Computed values

Task: estimate the r2SCAN+rVV10//rev-vdW-DF2 result for the reaction CHCCHCHCC* + O* → CCCHCHCC* + OH* on Mo(111) (remark: not checked against measurements).
Answer: reaction energy (each species adsorbed separately) 0.37 eV

Q: What does r2SCAN+rVV10//rev-vdW-DF2 give for the elementary step CH2N* + * → CH2* + N* on CoSi2(111) with Si termination (remark: not checked against measurements; the surface itself rearranges)?
A: The reaction energy (each species adsorbed separately) is 0.61 eV.

Task: estimate the HSE06-D3(BJ)//r2SCAN+rVV10 result for the reaction O-H* + In(NMe2)3 → O-In(NMe2)2* + HNMe2 (first ligand exchange) on hydroxylated bixbyite In2O3(111) with 3.4 bridging OH/nm² (lateral cell area of 1.78 nm²) (remark: not checked against measurements; the path is probably at a poor site).
Answer: reaction energy (from the separated reactants to the separated products) -2.19 eV, reaction energy (from the separated reactants to the adsorbed products, before desorption) -2.99 eV and desorption energy of the gaseous product 0.80 eV

Task: estimate the optB88-vdW//rev-vdW-DF2 result for the reaction SiIOCH(CH3)2* → CH3CH(CH3)O* + SiI* on Si-terminated C54-TiSi2(111) (remark: not checked against measurements).
Answer: reaction energy (each species adsorbed separately) 0.27 eV

Q: What does r2SCAN+rVV10 give for the reaction [C4H9N]H* + Hf(NMe2)4 → [C4H9N]Hf(NMe2)3* + HNMe2 (Hf(NMe2)4 = tetrakis(dimethylamido)hafnium) at a full inhibitor layer of butylamine (bound by BuNH2 → C4H10N* + ½ H2; 2.5 per nm²) on clean Ru(0001) (slab cell with a surface area of 1.57 nm²) (remark: not checked against measurements; the separated products may be too high)?
A: The reaction energy (from the separated reactants to the separated products) is 0.10 eV.

Task: estimate the r2SCAN+rVV10 result for the reaction N-H* + RuO4 → N-RuO3(OH)* on a-Si2N2O with mixed termination (1.7 NH2 + 3.4 OH + 3.4 NH per nm²) (slab cell with a surface area of 1.18 nm²) (remark: not checked against measurements; its edge-sharing tetrahedra may be unusually reactive; one patch of a glass that a learned potential made; the slab has a lower form).
Answer: reaction energy (from the separated reactants to the adsorbed products) 0.30 eV

Q: What does rev-vdW-DF2 give for the reaction SiI3N(CH3)2* → N(CH3)2* + SiI3* on Si-terminated NbSi2(10-12) (remark: not checked against measurements)?
A: The reaction energy (each species adsorbed separately) is -1.30 eV.

Q: What does RPBE//rev-vdW-DF2 give for the reaction SiI* + H* → HI* + Si* on Si-terminated ZrSi2(021) (axes c < a < b) (remark: not checked against measurements)?
A: The reaction energy (each species adsorbed separately) is 1.57 eV.

Task: estimate the rev-vdW-DF2 result for the reaction SiN(CH3)2* + H* → HN(CH3)2* + Si* on Mo/Si-terminated tetragonal MoSi2(110) (remark: not checked against measurements).
Answer: reaction energy (each species adsorbed separately) -0.29 eV

Q: What does r2SCAN+rVV10 give for the reaction P=O + H2O → P(OH)-OH of one molecule with one P=O bond in phosphosilicate glass (PSG) with P:Si = 1:8 (Si32P4O74 model) (at one 1.45 Å bond picked for a low transition state and for a low product, with the attacked P bonded to 4 O, and the double bond's O to 1 P) (remark: this method missed its lab check on reaction energies; the glass is a bond-switching model)?
A: The reaction energy (from the free gas and the empty glass, negative if favourable) is -0.15 eV.

Task: estimate the optB88-vdW//r2SCAN+rVV10 result for the reaction O-H* + Ru(C6H6)(chd) → O-Ru(C6H6)(chd·H)* (Ru(C6H6)(chd) = (benzene)(1,3-cyclohexadiene)ruthenium) on a-Al2O3 with a surface OH coverage of 7.2 per nm² (slab cell with a surface area of 1.11 nm²) (remark: not checked against measurements; one patch of a glass that a learned potential made; other bonds change too; the slab has a lower form).
Answer: reaction energy (from the separated reactants to the adsorbed products) -1.04 eV

Task: estimate the r2SCAN+rVV10 result for the reaction O-H* + MoCl5 → O-MoCl4* + HCl at a full inhibitor layer of butanoic acid (bound by nPrCOOH + OH* → C4H7O2* + H2O; 3.4 per nm²), less one molecule per cell, on a-SiO2 with a surface OH coverage of 4.1 per nm² (slab cell with a surface area of 1.45 nm²) (remark: not checked against measurements; one patch of a glass that a learned potential made; the separated products may be too high; the slab has a lower form).
Answer: reaction energy (from the separated reactants to the separated products) -0.70 eV